Simulation summary

Compound & System & Functional & Remark & Incident He ion energy E$_i$ at which T$_{max}$ reaches the recoil threshold [eV] & Incident Ne ion energy E$_i$ at which T$_{max}$ reaches the recoil threshold [eV] & Incident Ar ion energy E$_i$ at which T$_{max}$ reaches the recoil threshold [eV] & Incident Kr ion energy E$_i$ at which T$_{max}$ reaches the recoil threshold [eV] & Incident Xe ion energy E$_i$ at which T$_{max}$ reaches the recoil threshold [eV] & Threshold electron energy for knock-on ejection [keV] \\
\hline
Si(100)-(2×1), with one H on each dimer atom, then modified (H replaced by Cl: 5.1 per nm²) & recoil ejection of Cl from the surface, kick along the outward normal to the Cl atom, which has 1 Cl-Si bond to the surface and is outermost, 1.18 nm² cell at 0 K & r2SCAN molecular dynamics & this method missed its lab check on differences between elements' cohesive energies; from the kinematics of one elastic head-on hit from behind, so not a sputtering threshold & 13.7 & 5.41 & 5.02 & 5.99 & 7.48 & 75.3 \\